GGA-PBEsol predicts that AuScY (space group I4mm) (remark: without LO-TO splitting) has a highest optical phonon frequency at Γ of 173 1/cm. MACE-MPA-0 (machine-learned potential) predicts that Ag3AuSe2 (space group R-3c) (remark: without LO-TO splitting) has a highest optical phonon frequency at Γ of 210 1/cm. HSE gives Zn2HgCdSe4 (space group Cm) (-1% axial strain in the [100] direction) (remark: without LO-TO splitting) a highest optical phonon frequency at Γ of 205 1/cm. r²SCAN gives Cu4MgP2 (space group P4_2/mnm) (-0.8% equibiaxial strain in (001)) (remark: without LO-TO splitting) a highest optical phonon frequency at Γ of 372 1/cm. GGA-PBEsol gives CdLa (space group Cmcm) (remark: without LO-TO splitting) a highest optical phonon frequency at Γ of 141 1/cm. r²SCAN gives NiCu4 (space group I4/m) (on the lattice of PdCu4) (remark: without LO-TO splitting) a highest optical phonon frequency at Γ of 202 1/cm. GGA-PBEsol predicts that MoNiO3 (space group R-3) (+2% (0001) biaxial strain, out-of-plane dimension fixed) (remark: without LO-TO splitting) has a highest optical phonon frequency at Γ of 586 1/cm. r²SCAN predicts that Mg2Zn3STe4 (space group R3m) (remark: without LO-TO splitting) has a highest optical phonon frequency at Γ of 371 1/cm.